PET-MAD-S 1.6 (machine-learned potential) run on Ta2NbAsP2 [No. 38] finished: heat of formation = -0.9 eV atom⁻¹
BEEF-vdW run on MoRh2Cu [No. 139] (remark: doubtful: it includes the strain energy of another functional's geometry) finished: heat of formation = -0.1 eV atom⁻¹
HSE06 run on In3S4 [No. 65] (remark: doubtful: it includes the strain energy of another functional's geometry) finished: heat of formation = -0.6 eV atom⁻¹
SOGGA run on Fe2HfF8 [I-42m] (remark: doubtful: it includes the strain energy of another functional's geometry) finished: heat of formation = -2.7 eV atom⁻¹